Calculated properties

monoclinic Rb4AuHCl2 [#10] / PBEsol+D3 (remark: doubtful) / reciprocal of the direction-averaged inverse hole effective mass: 3.242 m₀
tetragonal V4NbSi4 [#87] / r²SCAN / N(E) within ~0.2 eV of EF: 0.715 states/eV per atom
V2Ag [Fmmm] / r²SCAN+SOC / N(E) within ~0.2 eV of EF: 0.838 states/eV per atom / average vF: 2.820 10⁵ m/s
rhombohedral SnHfO3 [#160] / DFT-LDA / calculated energy gap: 2.66 eV
hexagonal Ti2AlN [#194], +1% biaxial strain in the (0001) plane, other dimensions held / r²SCAN+D3(BJ) / N(E) within ~0.2 eV of EF: 0.452 states/eV per atom / energy relative to the unstrained structure: 3.300 meV atom⁻¹ / ⟨σ∥⟩ (tension positive): 4.038 GPa
tetragonal IrSe2 [#136] / WC / N(E) within ~0.2 eV of EF: 1.120 states/eV per atom
rhombohedral In2Al5As6Bi [#160] / HSE / calculated energy gap: 0.00 eV
cubic InRhPdZn [#216], on the lattice of CdRhPdZn / r²SCAN / N(E) within ~0.2 eV of EF: 0.462 states/eV per atom / average vF: 5.631 10⁵ m/s
orthorhombic La2Ni2Zn [#71] / BLYP (remark: doubtful: it includes the strain energy of another functional's geometry) / formation energy: -0.33 eV/atom
tetragonal ordered Au2Te0.5Se0.5 [#99] / r²SCAN+D3(BJ) / volume per atom: 25.4 Å³ per atom
rhombohedral ordered Sc0.2Ga0.4Al0.4N [#160], +1% biaxial strain in the (0001) plane, other dimensions held / HSE12 (remark: without LO-TO splitting) / highest optical phonon frequency at Γ: 815 1/cm
orthorhombic ordered Mg0.5Zn0.5Se [#33] / PET-OMat-S+D3(BJ) (machine-learned potential) / formation energy: -0.93 eV/atom
cubic Nb4Rh4Sn3Sb [#215], -1% biaxial strain in the (111) plane / PET-OMat-S (machine-learned potential) (remark: without LO-TO splitting) / highest optical phonon frequency at Γ: 231 1/cm
tetragonal CsLiMgS2 [#119] / PBEsol+D3(BJ) / calculated energy gap: 3.19 eV
tetragonal MgYAgAu [#139] / HSE / formation energy: -0.51 eV/atom
orthorhombic HfSn2 [#63], -2.25% biaxial strain in the (001) plane / optPBE-vdW / volume per atom: 22.9 Å³ per atom
hexagonal WN2 [#187], +1.2% biaxial strain in the (10-10) plane / r²SCAN (remark: without LO-TO splitting) / highest optical phonon frequency at Γ: 1022 1/cm
rhombohedral Na3LuI6 [#146] / GGA-PBEsol / formation energy: -1.46 eV/atom
monoclinic La2Ag3Al [#8] / GGA-PBEsol / volume per atom: 23.1 Å³ per atom
monoclinic Sr2GeO4 [#11], at 4 GPa / r²SCAN (remark: without LO-TO splitting) / highest optical phonon frequency at Γ: 768 1/cm
hexagonal In3VNi2Se6 [#189] / r²SCAN / formation energy: -0.27 eV/atom
triclinic ordered Ag2ZnSiSe3.5S0.5 [#1] / r²SCAN / conduction-band effective mass: 0.15 m₀
LaY3Co4 [Imm2] / MACE-MPA-0 (machine-learned potential) / polycrystalline transverse sound velocity: 2.218 km s⁻¹ / ΘD (elastic): 268.9 K
rhombohedral KPtF6 [#148] / GGA-PBEsol / frequency of the lowest Γ-point optical mode (negative values denote imaginary frequencies): 52.85 1/cm
tetragonal HfPdAgSi2 [#119], on the lattice of HfPdCuSi2 / GGA-PBEsol / ρ0λ along c: 12.88 10⁻¹⁶ Ω m²
trigonal ordered Ga0.75Al0.25P0.5As0.5 [#156], +2.4% uniaxial strain along [1-100] / r²SCAN50 / calculated energy gap: 3.84 eV
Ba2Sr4ZrO8 [I4/mmm] / r²SCAN+D3(BJ) / direction-averaged optical dielectric constant: 3.498 / directionally averaged long-wavelength refractive index: 1.870 / signed birefringence (nε − nω): -0.001
trigonal BaNiBiO6 [#149] / r²SCAN / frequency of the lowest Γ-point optical mode (negative values denote imaginary frequencies): 83.09 1/cm
tetragonal CrZnAl2 [#119], on the lattice of WZnAl2 / WC / net magnetic moment μ: 0.00 μB per atom
ZrAuAl [P63/mmc], +1.5% uniaxial strain along [11-20] / r²SCAN / volume per atom: 18.5 Å³ per atom
BaSiP2O8 [C2/m], at 6 GPa / DD-r²SCANH / calculated minimum direct band gap: 9.887 eV
Sc4Ga3N7 [R3m] / PET-OMat-S (machine-learned potential) / volume per atom: 10.8 Å³ per atom